Task: estimate the HSE06 hybrid DFT result for Mg substituting for Ni (site 1 of 2) in SrNi4O8 (R-3m) (25% Mg).
Answer: total magnetic moment per cell 0.000 μ_B and maximum atom-resolved spin moment 0.000 μ_B

Task: estimate the r2SCAN meta-GGA result for a Hf-on-Co substitution (site 1 of 2) in C14 Laves phase TaCo2 (on 1 of 24 sublattice sites) (remark: doubtful: two programs disagree under PBEsol).
Answer: total magnetic moment per cell 34.94 μ_B